Simulation summary

HSEsol gives triclinic CaSn3O7 (space group P-1, triclinic) a theoretical Eg of 2.97 eV. r2SCAN meta-GGA gives Cs2NaYH6 (space group Fm-3m) a theoretical Eg of 3.25 eV. r2SCAN meta-GGA predicts that KSc3O4 (space group R-3m) has a theoretical Eg of 0.00 eV. r2SCAN meta-GGA gives tetragonal Na4Mg2SiAs4 (space group I-42m, tetragonal) a theoretical Eg of 1.56 eV.